First-principles data

Crystal	Symmetry	System	Method	Result
Heusler MnNi2Sb	-	uniaxially strained by -1% along [001]	DFT (PBEsol)	density of states within about 0.2 eV of the Fermi energy 0.550 states/eV per atom; average band velocity magnitude at EF 4.529 10⁵ m/s; near-EF spin polarization -10.94 %; largest local spin magnetic moment μ_spin 3.492 μ_B; E(ε) − E(0) -0.147 meV/atom; applied uniaxial stress (σ > 0 for tension) 0.162 GPa
W2CoAg	Pmm2	at 6 GPa	r2SCAN meta-GGA	density of states within about 0.2 eV of the Fermi energy 0.750 states/eV per atom; average band velocity magnitude at EF 3.468 10⁵ m/s
Lu2NiIrAl4	Amm2	+1.5% isotropic strain within the (010) plane	MS-PBEl	density of states within about 0.2 eV of the Fermi energy 0.499 states/eV per atom
W2Mo5Co	Pmmm	-	HISS	density of states within about 0.2 eV of the Fermi energy 0.360 states/eV per atom; near-EF spin polarization 29.63 %; largest local spin magnetic moment μ_spin 2.036 μ_B